First-principles data

the dissociation of adsorbed CH₃C(CH)(CH₃)NH₂ into adsorbed CH₃C(C)(CH₃)NH₂ and H on Mo(110) was studied in r2SCAN+rVV10//rev-vdW-DF2 (remark: the same calculation in rev-vdW-DF2 missed its lab check), where its activation barrier from the adsorbed reactant equals 0.38 eV.
Within RPBE//rev-vdW-DF2, SiCl* → Cl* + Si* on Ru(0001) is found to have an activation barrier from the adsorbed reactant of 0.75 eV.